Calculated properties

rev-vdW-DF2 run on Pt4TaHf (Pmmm, no. 47) (remark: doubtful: it includes the strain energy of another functional's geometry) finished: E_form = -0.91 eV atom⁻¹